First-principles data

WMoCSi (Pmm2) / r2SCAN+SOC / mean density of states in a window of roughly ±0.2 eV centred on E$_{F}$: 0.450 states/eV per atom / avg. Fermi velocity v$_{F}$: 3.709 10⁵ m/s